AgAuS2 (P21/c), neutral V_{S} center (site 1 of 2), 32-atom cell, chemical potentials of the pure elements by r²SCAN+SOC (remark: doubtful: it includes the strain energy of another functional's geometry) => defect formation enthalpy ΔHf 1.97 eV